According to MACE-MPA-0 (machine-learned potential), MgInGa4O8 (F-43m) has a MgGa5O8–MgIn5O8 mixing energy (F-43m endmembers as reference) of -11.03 meV atom⁻¹, a Poisson's ratio (Voigt–Reuss–Hill average) of 0.312, a speed of sound (longitudinal, polycrystalline) of 6.254 km/s, an isotropic aggregate VS of 3.267 km/s and a Debye temperature ΘD from the average sound velocity of 482.8 K.